First-principles data

Task: estimate the hybrid DFT (HSE06) result for orthorhombic HgLi2Br4 (space group Aem2).
Answer: volume 30.3 Å³ per atom

Task: estimate the DFT (r2SCAN) result for trigonal SnPbMgTe3 (space group P3m1).
Answer: volume 31.3 Å³ per atom

Task: estimate the DFT (r2SCAN) result for rhombohedral Sn7S2Se2Te3 (space group R-3m).
Answer: volume 28.4 Å³ per atom

Task: estimate the DFT (r2SCAN) result for rhombohedral Ag5Ti2 (space group R-3m) (6 GPa).
Answer: volume 16.5 Å³ per atom